With DFT-HSE06, we obtain for SrZn3 in C2/m, #12 a calculated band gap of 0.00 eV.
Calculations on K2PdF4 in C2/m with DFT-PBEsol yield a volume of 17.2 Å³ per atom.
With OFR2, we obtain for a neutral titanium-on-molybdenum antisite defect (TiMo) in TiMoCN in P-3m1, #164 (pure-element reservoirs, 32-atom supercell) (remark: doubtful: it includes the strain energy of another functional's geometry) a formation energy of -1.13 eV.
With DFT-r2SCAN, we obtain for bismuth incorporated on the copper sublattice (BiCu) in stannite-type Cu2ZnSnSe4 (on 1 of 10 sublattice sites) a lattice constant a of 5.788 Å, a lattice constant c of 11.53 Å, a mean distance from the doped site to its 4 nearest neighbours of 2.824 Å and a change in volume per atom of 4.349 %.
With optB88-vdW, we obtain for Sc3SnO in P4/mbm, #127 a density of states within about 0.2 eV of the Fermi level of 0.807 states/eV per atom.
Calculations on YAu2 in I4/mmm, #139 with vdW-DF3-opt2 yield a volume of 20.6 Å³ per atom.
With DFT-PBEsol, we obtain for lithium incorporated on the zinc sublattice (LiZn) in a sheet of ZnMoO4 (on 1 of 6 sublattice sites) (remark: doubtful) a work function of 7.90 eV.
Calculations on a neutral Mo vacancy (next to 10 Mo and 4 Ta) in TaMo2 in P4/mmm (24-atom cell) with DFT-HSE06 yield a density of states within about 0.4 eV of the Fermi level of 0.559 states/eV per atom.
Calculations on La4Y4Sn3GeO2 in Amm2 with SevenNet-0 (machine-learned potential) yield a volume of 26.8 Å³ per atom.
Calculations on a neutral P vacancy in SrGeP2O8 in C2/c (48-atom cell) with DD-PBE0 (remark: doubtful) yield a calculated widest gap near the Fermi level of 4.701 eV.
With DFT-HSE06, we obtain for a sheet of Sn2GeS2Se4 a calculated widest gap near the Fermi level of 1.244 eV and a calculated gap between filled and empty levels of 1.244 eV.
With DFT-r2SCAN, we obtain for the (10-10) surface of YSc3Ni4 in R-3m, #166 (6.4 Å thick film) a work function of 3.22 eV.
Calculations on Ga2Al2NP3 in Cm with DFT-HSE06 yield a shortest distance between two atoms of 1.938 Å.
Calculations on a (11-20) film of Ba2MgAu6Al (thickness ≈ 10 Å, indices referred to the ordered cell) with DFT-PBEsol yield a lattice constant a of 7.198 Å, a lattice constant b of 9.941 Å, a mean distance to the nearest neighbour of 2.689 Å and a height between the outermost atoms of 9.443 Å.
With DFT-PBEsol, we obtain for the (110) surface of SrAg2Al2 in P4/nmm (6.6 Å film) (remark: doubtful) a density of states within about 0.2 eV of the Fermi level of 0.570 states/eV per atom.
Calculations on the (100) surface of TaNb3Mo in P-1, #2 (10.3 Å thick film) with DFT-HSE06 yield a calculated band gap of 0.00 eV.
Calculations on antimony incorporated on the silicon sublattice (SbSi) in Zr2Si in I4/mcm, #140 (on 1 of 8 sublattice sites) with vdW-DF3-opt2 yield a density of states within about 0.4 eV of the Fermi level of 0.585 states/eV per atom.
Calculations on the (001) surface of La4Ag2O in I4/mmm, #139 (15.1 Å thick film) with WC yield a density of states within about 0.2 eV of the Fermi level of 0.921 states/eV per atom.
With DFT-r2SCAN, we obtain for titanium incorporated on the zirconium sublattice (TiZr) (site 2 of 2) in CaZr3N4 in P6_3/mmc, #194 (on 1 of 18 sublattice sites) a density of states within about 0.4 eV of the Fermi level of 0.250 states/eV per atom.
Calculations on molybdenum incorporated on the zinc sublattice (MoZn) in ZnTe in P6_422, #181 (on 1 of 12 sublattice sites) with DFT-PBEsol yield a net spin moment of the cell of 2 μB and a largest spin moment on one atom of 1.503 μB.
With r2SCAN+rVV10, we obtain for CrB-type NiB a density of states within about 0.4 eV of the Fermi level of 0.285 states/eV per atom.
Calculations on lithium incorporated on the gold sublattice (LiAu) (7-fold site) in Au3Sn2Sb2 in C2/m, #12 (on 1 of 12 sublattice sites) with DFT (LDA) yield a density of states within about 0.4 eV of the Fermi level of 0.429 states/eV per atom.
With DFT (LDA), we obtain for a sheet of Sn3PtS8 in R-3m, #166 (2-layer) an ionization potential of 6.61 eV.
With r2SCAN+SOC, we obtain for rhenium incorporated on the tungsten sublattice (ReW) (next to 8 W) in ordered W0.75Mo0.25 in Fm-3m, #225 (on 1 of 24 sublattice sites) a substitution energy of -0.01 eV.
With DFT-r2SCAN, we obtain for the (010) surface of V3Cu in Cmmm, #65 (3.9 Å thick film) a density of states within about 0.2 eV of the Fermi level of 1.151 states/eV per atom.
With DFT-r2SCAN, we obtain for the (110) surface of SrLaAuGe in F-43m (7.9 Å film) a density of states within about 0.2 eV of the Fermi level of 0.205 states/eV per atom.
Calculations on gallium incorporated on the scandium sublattice (GaSc) (next to 2 As, 3 Sb and 1 Te) in Sc4Sb2AsTe in P2/m, #10 (on 1 of 16 sublattice sites) with DFT (LDA) yield a density of states within about 0.4 eV of the Fermi level of 0.320 states/eV per atom.
With DFT-PBEsol, we obtain for the (110) surface of Ti3Te4 in C2/m, #12 (3.6 Å thick film) a density of states within about 0.2 eV of the Fermi level of 1.909 states/eV per atom.
With DFT-r2SCAN, we obtain for a neutral boron interstitial defect (B_i) in YRhAu2 in P4/mmm, #123 (pure-element reservoirs, 32-atom supercell) a formation energy of 1.10 eV.
With PET-OMat-S+D3(BJ) (machine-learned potential), we obtain for Mg4Zn4TeSe7 in Pm a bulk modulus of 53 GPa.
Calculations on the (10-10) surface of UAu2 in P6/mmm, #191 (8.3 Å thick film) with DFT-PBEsol (remark: not the ground state) yield a net magnetic moment of 1.14 μB per atom.
Calculations on ordered LaZnAl0.25In0.75 in Pm, #6 with DFT-r2SCAN yield a mean distance from Al to its 4 nearest neighbours of 2.801 Å and a mean distance from In to its 4 nearest neighbours of 2.871 Å.